| compound | symmetry | system | functional | energy of formation [eV] |
|---|---|---|---|---|
| orthorhombic Ba₄Ag₄Si₂Te₉ | Pbam, orthorhombic | neutral tellurium vacancy defect, 8i site at (0.24, 0.06, 0.3), Te-rich conditions | r²SCAN+rVV10 | 2.07 |
| cubic ruthenia | Pa-3, cubic | neutral oxygen vacancy defect, O-rich regime | DFT (r2SCAN) | 3.77 |
| Na3VF6 | P21/c | neutral Na vacancy, site 4e at 0.22 0.06 0.74, Na-rich | r²SCAN+U | 3.69 |
| hexagonal Th₇Ru₃ | P6₃mc, hexagonal | neutral thorium vacancy defect, Wyckoff position 6c at (0.46, 0.54, 0.51), Th-rich limit | DFT (r2SCAN) | 2.30 |
| tetragonal Ba₄Zr₃TiO₁₂ | I4mm, tetragonal | neutral oxygen vacancy defect, under O-rich growth conditions, 2a site at x = 0, y = 0, z = 0.51 | DFT (r2SCAN) | 6.12 |
| orthorhombic Mg₃Nb₂O₈ | Cmce, orthorhombic | neutral magnesium vacancy defect, in the magnesium-rich limit, 8e position at fractional coordinates 0.25, 0.13, 0.25 | DFT (r2SCAN) | 9.80 |
| cubic Zn₄Se₃S | P-43m, cubic | neutral zinc vacancy defect, Zn-rich regime | DFT (r2SCAN) | 3.87 |
| YNi2B2C | I4/mmm | neutral B vacancy, B-rich | DFT (r2SCAN) | 2.21 |